| crystal | space group | case | theory | result | lab value |
|---|---|---|---|---|---|
| 8H-Ba2CrTaO6 | - | - | r²SCAN | bulk modulus 152 GPa | - |
| Mg30MnCrO32 | P4/mmm | - | r2SCAN+U | volume 9 Å³/atom | - |
| Sc11Se12 | Cmmm | - | r2SCAN, from the optical spectrum | plasma energy of the free electrons 4.01 eV | - |
| trigonal Y3MgIn2 | P-3m1 | - | r2SCAN, from the optical spectrum | plasma energy of the free electrons 2.34 eV | - |
| cubic Ti3GaC4 | Pm-3m | - | PBEsol | volume 10 Å³/atom | - |
| AlTi4N3 MAX phase | - | - | r²SCAN | root-mean-square Fermi velocity 2.99 10⁵ m/s; plasma frequency along a 1.66 eV; plasma frequency along b 1.66 eV; plasma frequency along c 1.79 eV | - |
| orthorhombic CsPN2 | Cmce | temperature: 600, bands: hse06, carriers: holes, doping: 19 | phonons at Γ and the response to a field (r2SCAN) | static permittivity, as AMSET was given it 7.6; polar phonon's effective energy 41 meV | - |
| monoclinic Ca5Si2N6 | C2/c | - | r²SCAN | density 3.07 g/cm³; energy above competing phases -31 meV/atom; cohesive energy 5.08 eV/atom | - |
| triclinic Hf3SnO8 | P1 | - | HSE06 | calculated least direct gap 5.38 eV | - |
| CuMgInTe3 | I-42d | temperature: 300 | r2SCAN+rVV10 | lattice thermal conductivity in its best direction at 300 K by the Boltzmann equation in r2SCAN 6.64 W/(m K); mean lattice thermal conductivity with one isotope of each element at 300 K by the Boltzmann equation in r2SCAN 6.16 W/(m K); share of the heat-carrying phonons' scattering that is by four-phonon collisions in r2SCAN with dispersion forces at 300 K 19.9 %; free path beyond which half of the heat is carried at 300 K by the Boltzmann equation in r2SCAN 147.3 nm; lattice thermal conductivity along a at 300 K by the Boltzmann equation in r2SCAN 6.64 W/(m K); lattice thermal conductivity along b at 300 K by the Boltzmann equation in r2SCAN 6.64 W/(m K) | - |
| tetragonal CuGaSiSe4 | I-4 | - | r²SCAN | electronic permittivity by r2SCAN 7.46 | - |
| orthorhombic TmRhGe | Pnma | - | r²SCAN | bulk modulus 136 GPa | - |
| ilmenite NaBiO3 | R-3 | - | r2SCANh | calculated least direct gap 2.69 eV; calculated band gap with spin-orbit coupling 2.61 eV; density 6.57 g/cm³; energy above competing phases -12 meV/atom | band gap = 2.53 eV, density = 6.5 g/cm³ (given as relative density) |
| orthorhombic Ba3Ga2N4 | Pnna | - | r²SCAN | lattice thermal conductivity along a at 300 K by the Boltzmann equation in r2SCAN 1.66 W/(m K); lattice thermal conductivity along b at 300 K by the Boltzmann equation in r2SCAN 3.10 W/(m K); lattice thermal conductivity along c at 300 K by the Boltzmann equation in r2SCAN 1.40 W/(m K); free path beyond which half of the heat is carried at 300 K by the Boltzmann equation in r2SCAN 7.6 nm; mean lattice thermal conductivity with one isotope of each element at 300 K by the Boltzmann equation in r2SCAN 2.09 W/(m K); share of the heat-carrying phonons' scattering that is by four-phonon collisions at 300 K by the Boltzmann equation in r2SCAN 6.5 % | - |
| monoclinic NaYMgMoO6 | P21 | - | r²SCAN | volume 11 Å³/atom | - |
| tetragonal MgFeGaO4 | P4122 | - | r²SCAN | energy of formation -2.2 eV/atom | - |
| CaIrF6 | R-3 | - | HSE06 | calculated band gap 2.1 eV | - |
| tetragonal Fe2GeSi | P4/mmm | - | r²SCAN | shear modulus 85 GPa; Young's modulus 228 GPa | - |
| rhombohedral Zn3InAlO6 | R3m | - | r²SCAN | density 5.72 g/cm³; energy above competing phases 34 meV/atom; cohesive energy 4.53 eV/atom | - |
| monoclinic Sc8C2N3 | C2/m | - | r2SCAN, at 300 K with vibrations | volume at 300 K with vibrations by r2SCAN 15.24 Å³ per atom | - |
| (112)-oriented orthorhombic TaW3 surface | Immm | - | r2SCAN+rVV10 | surface energy 3.7 J/m2 | - |
| monoclinic Ga2AlAsSe3 | Cm | - | r²SCAN | net moment 0.0 μB/atom | - |
| cubic Y6Al2O | Fm-3m | - | r²SCAN | net moment 0.0 μB/atom | - |
| orthorhombic Ba3Pd2Au3 | Cmcm | wavelength: 633, thickness: 10 | PBEsol | least plasma energy over polarisations 2.02 eV; ratio of the second-greatest to the greatest of the three principal plasma energies 0.93; reflectance at 633 nm 41 %; plasmonic quality −ε1/ε2 at 633 nm 0.00; lightness L* 70; redness a* -2 | - |